| Crystal | Space group | Theory | Result |
|---|---|---|---|
| PrCo8P5 | Pmmn | DFT-r2SCAN | total magnetic moment μ_tot excluding 4f electrons 0.00 μB per formula unit |
| Cs2Nd2PaS6 | C2/m | r2SCAN+rVV10 | total magnetic moment μ_tot excluding 4f electrons 1 μB per formula unit; magnetization excluding 4f moments 0.032 T |